Simulation summary

r2SCAN+rVV10 run on WF6 on a suspended single layer of MoSe2, not dissociated, surface concentration 0.66E14 cm-2 finished: shortest nonbonded distance from adsorbate W to surface Se = 4.39 Å, largest change in W-F bond length on adsorption = 0.003 Å